Calculated properties

With vdW-DF, we obtain for Y3B (R-3m) a density of states within about 0.2 eV of the Fermi level of 1.885 states/eV per atom and a mean Fermi velocity of 1.664 10⁵ m/s.
Calculations on Ti4InPbN2 (P-6m2) (ε_biax = -3.6% in the (0001) plane, all other strains zero) with GGA-PBEsol yield a density of states within about 0.2 eV of the Fermi level of 0.603 states/eV per atom, an energy relative to the unstrained cell of 36.54 meV/atom and a mean in-plane stress, positive in tension of -11.21 GPa.
With HSE, we obtain for TiNi6Ge (P4/mmm) a density of states within about 0.2 eV of the Fermi level of 0.187 states/eV per atom, a shear modulus (Hill average) of 101.7 GPa, a Young's modulus (Hill average) of 263.0 GPa, an elastic constant C11 of 312.4 GPa, an elastic constant C12 of 158.5 GPa and an elastic constant C13 of 164.9 GPa.
Calculations on Ru3CoNiCu5 (P4mm) (at 8 GPa) with GGA-PBEsol yield a density of states within about 0.2 eV of the Fermi level of 1.242 states/eV per atom, a spin polarisation near the Fermi level of -15.26 % and a largest spin moment on one atom of 1.681 μB.
Calculations on La2NiCu (Amm2) (shear strain of +2.25% between the [100] and [001] directions) with v2-sregTM yield a density of states within about 0.2 eV of the Fermi level of 0.998 states/eV per atom and a mean Fermi velocity of 3.002 10⁵ m/s.
Calculations on Mg4IrPtAl2 (P-6m2) (under 4 GPa) with WC yield a density of states within about 0.2 eV of the Fermi level of 0.444 states/eV per atom.
With r2SCAN+D3(BJ), we obtain for PtNb2S6 (C2/m) a density of states within about 0.2 eV of the Fermi level of 0.134 states/eV per atom.
With r²SCAN, we obtain for TiV4Mo (F-43m) a density of states within about 0.2 eV of the Fermi level of 1.668 states/eV per atom.
Calculations on NiAs-type AuSn (ε_[0001] = +1.5%, uniaxial) with LAK yield a density of states within about 0.2 eV of the Fermi level of 0.341 states/eV per atom, a mean Fermi velocity of 11.80 10⁵ m/s and a uniaxial stress, positive in tension of 0.967 GPa.
Calculations on HfZrNbSb (I4/mmm) with GGA-PBEsol yield a density of states within about 0.2 eV of the Fermi level of 0.620 states/eV per atom, a shear modulus (Hill average) of 68.10 GPa, a Young's modulus (Hill average) of 174.5 GPa, an elastic constant C11 of 245.4 GPa, an elastic constant C12 of 74.06 GPa and an elastic constant C13 of 81.49 GPa.
With r2SCAN+SOC, we obtain for NbO2 (Fm-3m) a density of states within about 0.2 eV of the Fermi level of 1.188 states/eV per atom, a mean Fermi velocity of 1.769 10⁵ m/s and an energy relative to the I41/a structure of 251.6 meV/atom.
Calculations on hcp Ru (P63/mmc) with BLYP yield a density of states within about 0.2 eV of the Fermi level of 0.894 states/eV per atom and a mean Fermi velocity of 6.329 10⁵ m/s.